crystal  symmetry  case  method  remark  result
Pt_Mo in the outermost atomic layer of Mo(111)  -  -  rev-vdW-DF2  this method missed its lab check on pure metals  ΔE$_{sub}$ (Pt from Pt(s), Mo to Mo(s)) -0.95 eV; segregation energy ΔE$_{seg}$ referenced to a like site 5.2 Å beneath the surface (negative values favour this site) -1.44 eV
amorphous GaZnO_x (Ga/Zn = 1/5)  -  Zn atom (neighbours O at 1.82, 1.89 and 1.89 Å; nearest metal Zn at 2.71 Å; 2.44 Å from the defect) at an O vacancy (charge +2; the missing O was bonded to 4 Zn; nearest metals Zn at 2.1 Å, Zn at 2.3 Å, Zn at 2.3 Å, Zn at 2.4 Å and Zn at 2.9 Å)  r²SCAN  not checked against measurements; a learned potential made the glass; without the cell's charged background, about 0.2 eV higher per unit of positive charge; with the core hole its sign may differ  Zn 1s XPS binding energy shift (initial-state approximation) referenced to the mean of all Zn sites in the defect-free film 0.89 eV; change in the atom's initial-state Zn 1s binding energy on introducing the defect 1.14 eV
layered hexagonal Al$_{0.67}$Sc$_{0.33}$N (layers constrained to be planar) doped with 12.5% Zn on the cation sublattice and charge-compensated by 4.17% vacancies on the N sublattice  -  no applied stress, one SQS realization with cell contents Al$_{26}$Sc$_{16}$Zn$_6$N$_{46}$  PBEsol  not checked against measurements  a-axis lattice parameter 3.468 Å; lattice parameter c 4.280 Å
a 4-layer stack of H-MoTe2 in AbA BcB AbA BcB stacking  -  sites lettered from the bottom, anions in capitals, doped by two symmetric gates, carriers at 300 K, atoms held fixed  r²SCAN+rVV10  not checked against measurements  carrier fraction in layer 1 (counted from the bottom) at 0.3×10¹³ cm⁻² electron doping 0.20; carrier fraction in layer 2 (counted from the bottom) at 0.3×10¹³ cm⁻² electron doping 0.27; carrier fraction in layer 3 (counted from the bottom) at 0.3×10¹³ cm⁻² electron doping 0.39; carrier fraction in layer 4 (counted from the bottom) at 0.3×10¹³ cm⁻² electron doping 0.13; carrier fraction in layer 1 (counted from the bottom) at 1×10¹³ cm⁻² electron doping 0.25; carrier fraction in layer 2 (counted from the bottom) at 1×10¹³ cm⁻² electron doping 0.24
the gas-phase dissociation Si(O)MeCl → Si(O)Me + Cl  -  -  r²SCAN-D4//ωB97X-D3(BJ)  not checked against measurements  0 K bond dissociation energy 4.50 eV
gaseous TiEtCl3  -  name: trichloro(ethyl)titanium  ωB97X-D3(BJ)  -  zero-point energy E$_{ZP}$ 1.871 eV
gadolinium- and gallium-doped Pca2_1 ZrO$_2$ with the two dopants on 3.12% and 3.12% of the cation sites respectively and 1.56% of the O sites vacant for charge compensation  -  zero stress, single Zr$_{30}$GdGaO$_{63}$ SQS, single domain, axis 1 ∥ long axis, axis 3 ∥ P (fluorite reference)  r²SCAN+rVV10  not checked against measurements  stiffness coefficient C11 336 GPa; stiffness coefficient C22 385 GPa; stiffness coefficient C33 380 GPa; stiffness coefficient C23 130 GPa; stiffness coefficient C13 108 GPa; stiffness coefficient C12 144 GPa
the gas-phase dissociative ionization e⁻ + ZrF2Cl → ZrFCl⁺ + F + 2 e⁻  -  -  CCSD(T)//ωB97X-D3(BJ)  not checked against measurements  thermodynamic threshold energy at 0 K 14.18 eV
tetragonal MoSi$_2$ (molybdenum disilicide)  I4/mmm, #139  (112) slab, C11b structure, 15.7 Å slab, Si-terminated on both sides, cleaved at the 0.67 Å interlayer spacing, relaxed in a 1×1 cell, topmost Si atom  r²SCAN  -  outward displacement from the ideal bulk position 0.05 Å; in-plane shift Δr$_∥$ from the bulk lattice site 0.37 Å; Bader effective charge Q -0.14 e; minimum Si-Si distance 2.347 Å
β-Ga2O3 (C2/m) with F on 2.78% of the O sites (1.6×10²¹ cm⁻³)  -  periodic array of neutral dopants, site beside 3 Ga (1 of them tetrahedral), at the undoped r2SCAN lattice, site symmetry m, no spin-orbit coupling  r²SCAN  not checked against measurements; another form is close in energy, and other methods may prefer it  Fermi level relative to the conduction band minimum of the undoped host at the same electron concentration with a jellium background 1.364 eV
diamond cubic Si  Fd-3m  Ga on Si's site next to interstitial Fe, charge +1, spin 2, about Cs symmetry, nucleus: Si with 4 Si at 2.35 to 2.36 Å, 4.8 Å from the atom with the most spin, mean of 2 alike  HSE06  the isotropic part lacks core polarization  weakest principal silicon-29 hyperfine coupling -2.27 MHz; ²⁹Si principal hyperfine coupling constant (intermediate in magnitude) -2.31 MHz; ²⁹Si principal hyperfine coupling constant of largest magnitude -6.23 MHz
InGaZnO$_4$ (amorphous, bare surface)  -  Zn atom (in CH3Zn; bonded to C, and to 2 O of the surface) of reacted ZnMe2 (split into CH3Zn (on O) and CH3 (on In)), adsorption density 0.86 nm⁻²  r²SCAN ΔSCF on r²SCAN+rVV10 geometries  its lab check passed, but had no case like this; one small patch, and a learned potential made the glass; other products may be lower  Zn 2p3/2 BE shift from the substrate signal 0.17 eV; Zn 2p3/2 initial-state shift vs. the substrate line 0.22 eV; core-hole screening contribution to the Zn 2p3/2 BE shift relative to the substrate signal -0.05 eV
O vacancy in W(110)/m-HfO$_2$(010)/W(110)  -  in m-HfO$_2$, 4.2 Å from the outermost atomic plane of the electrode at interface 1, coordinated by 3 Hf, 9.4×10¹³ cm⁻²  LAK  one site in one model  change in the electrode's Bader electron count caused by the defect 0.00
polar Pca2₁ ZrO$_2$ containing Co on 6.25% of cation sites together with compensating O-site vacancies on 3.12% of O sites  -  no applied stress, one SQS realization with cell contents Zr$_{30}$Co$_2$O$_{62}$  PBEsol  not checked against measurements  mean optical dielectric constant 5.54
Pbcn HfO$_2$ (111) slab in vacuum (5 cation layers)  -  top and bottom surfaces each with 2 O swapped for as many NH per 48 Å², Miller indices of the 4.9 × 5.7 × 5.2 Å cell  one-shot HSE06 on r²SCAN+rVV10 orbitals and geometries  not checked against measurements; it may have no barrier to the lower form; only metastable  surface energy per unit area (mean of both faces, relative to the crystal and free NH3 and H2O at 0 K) 2.08 J m⁻²; excess energy over the bulk monoclinic (P21/c) polymorph and free NH$_3$ and H$_2$O molecules at 0 K 690.6 meV per cation; E$_{sub}$ per O replaced by NH (referenced to the clean slab, NH$_3$ consumed, H$_2$O formed, negative if favored) 1.091 eV
gaseous Pt(acac)⁺  -  singlet, cation of: (acetylacetonato)platinum  ωB97X-D3(BJ)  -  distance from the platinum centre to a ligand oxygen atom 1.900 Å; O-Pt-O bond angle 100 °
wurtzite GaN with B on 8.33% of the cation sites  -  (0001) film at +2% biaxial strain, one quasi-random Ga44B4N48 cell, uniform polarization reversal through the layered hexagonal structure  LDA  -  P$_s$ = ΔP/2 along the c axis 133.3 μC/cm²
otherwise clean AlN(11-20) surface  -  reaction NH3(g) + H* → NH2* + H2(g) (exchange with a surface group; the molecule's H atom bonds to the surface group's H atom, and the rest of the molecule stays on the surface) at a surface Al atom, 1.07 nm² simulation cell  transition-state theory on ωB97M-V//r²SCAN+rVV10  not checked against measurements; a higher saddle may lie on the way; the barrier may be largely the molecule's release from another site  base-10 logarithm of the per-site rate (s⁻¹, per free site) of barrier crossing from the gas at 1 Torr and 1100 °C 2.9; base-10 logarithm of the per-site rate (s⁻¹, per free site) of barrier crossing from the gas at 1 Torr and 1350 °C 2.9; base-10 logarithm of the per-site rate (s⁻¹, per free site) of barrier crossing from the gas at 1 Torr and 1600 °C 2.9; log10 k (s⁻¹) for barrier crossing from the adsorbed state, 1100 °C 6.5; log10 k (s⁻¹) for barrier crossing from the adsorbed state, 1350 °C 7.6; log10 k (s⁻¹) for barrier crossing from the adsorbed state, 1600 °C 8.3
gas-phase reaction Si(OMe)3(OiPr) → Si(OH)(OMe)3 + propene  -  -  transition-state theory on PBE0-D3(BJ)  not checked against measurements  log10 of the high-pressure-limit rate constant in s⁻¹ at 200 °C -13.4; log10 of the high-pressure-limit rate constant in s⁻¹ at 300 °C -8.7; log10 of the high-pressure-limit rate constant in s⁻¹ at 400 °C -5.3
gas-phase dissociation In(CH2Ph)Cl2 → InCl2 + CH2Ph  -  -  ωB97M-V//ωB97X-D3(BJ)  not checked against measurements  0 K bond dissociation energy 2.17 eV
gas-phase dissociative ionization e⁻ + ZnEt(OiPr) → ZnEt + OiPr⁺ (rearranged) + 2 e⁻  -  -  r²SCAN-D4//ωB97X-D3(BJ)  not checked against measurements  thermodynamic threshold energy at 0 K 9.27 eV
atomic O adsorbed on Ni/Si-terminated NiSi(111) precovered with 10.4 O per nm²  -  periodic surface cell of 1.16 square nanometres  rev-vdW-DF2  the surface itself rearranges; the layer rearranges into a lower form than its reference; the layer has a lower arrangement that the search missed; the search may have missed a lower arrangement of the layer; may include a further rebuilding of the surface  shortest O-Si distance (adsorbate O, surface Si) 1.62 Å
gas-phase dissociation CuCl(vtms)⁻ → Cu(vtms)⁻ (as loosely held pieces) + Cl  -  vtms: vinyltrimethylsilane  ωB97M-V//ωB97X-D3(BJ)  not checked against measurements  ΔE of dissociation at 0 K 4.93 eV
hydroxylated α-cristobalite SiO$_2$(101) with 4.9 single silanols per nm², after adsorption of 3.7 HCl per nm²  -  in-plane supercell area: 1.63 nm2  RPBE//r²SCAN+rVV10  -  vacuum level offset between the modified and unmodified surfaces (modified minus unmodified), referenced to the bulk-like region of the slab 1.04 eV